Q: What does PBEsol give for rhombohedral Ba₄Zn₂In intermetallic (space group R-3m, No. 166)?
A: The elastic modulus C33 is 34.10 GPa, the elastic modulus C44 is 11.42 GPa, the Poisson's ratio ν_H in the Hill approximation is 0.243, the longitudinal wave speed c_L in a polycrystal is 2.501 km s⁻¹, the v_t (polycrystal) is 1.457 km s⁻¹ and the Debye temperature Θ_D from the average sound velocity is 143.5 K.

Q: What does r2SCAN give for tetragonal La₄Y₄Sc intermetallic (space group I4/mmm, No. 139)?
A: The elastic modulus C33 is 47.13 GPa, the elastic modulus C44 is 28.10 GPa, the Poisson's ratio ν_H in the Hill approximation is 0.288, the longitudinal wave speed c_L in a polycrystal is 3.253 km s⁻¹, the v_t (polycrystal) is 1.776 km s⁻¹ and the Debye temperature Θ_D from the average sound velocity is 181.8 K.